Ni1 Pt1 Ta1 [C2/m] (at 3 GPa) was studied in CHGNet 0.3.0 (machine-learned potential), where its volume per atom equals 14.6 Å3/atom.
Within DFT (r2SCAN), AgSn4 [Ccce] is found to have a B0 of 56 GPa.
Within r2SCAN+rVV10, aluminum diboride [P6/mmm] (+3% uniaxial strain along [11-20], other dimensions held) is found to have a DOS near EF (about ±0.2 eV) of 0.115 states/eV per atom, a strain-induced change in total energy of 14.01 meV atom⁻¹ and a uniaxial stress (+ tensile, − compressive) of 17.01 GPa.
Within hybrid DFT (HSE06), TlLi2BiCl6 [R-3] is found to have an E_form of -1.40 eV atom⁻¹.
Within rVV10, Pt2 U1 [Cmcm] is found to have a magnetic moment of 0.42 μB/atom.
Ag1 Ba1 N1 [C2/c] (+2.4% uniaxial strain along [010]) was studied in DFT (r2SCAN), where its strain-induced change in total energy equals 2.234 meV atom⁻¹ and its uniaxial stress (+ tensile, − compressive) equals 1.399 GPa.
Within MACE-MPA-0 (machine-learned potential), Ca5BiPO2 [Cm] (remark: without LO-TO splitting) is found to have a highest optical phonon frequency at Γ of 342 1/cm.
Within HISS, Ir1 La1 Pb2 [Cmcm] is found to have a DOS near EF (about ±0.2 eV) of 0.378 states/eV per atom.
ordered Sn₀.₄₅Ge₀.₁₅Si₀.₄ [C2] (+2% uniaxial strain along [001]) was studied in DFT (PBEsol), where its volume per atom equals 26.8 Å3/atom.
Within rMS-RPBEl, In3 La1 Mg1 Pt1 [Pmma] (-3% biaxial strain in the (001) plane) is found to have a DOS near EF (about ±0.4 eV) of 0.347 states/eV per atom.
Al1 Au1 Mg2 Te4 [I-42m] was studied in vdW-DF-cx, where its E_form equals -0.47 eV atom⁻¹.
lead zinc tungstate [Fm-3m] was studied in DFT (r2SCAN), where its effective mass of electrons equals 1.41 m_0.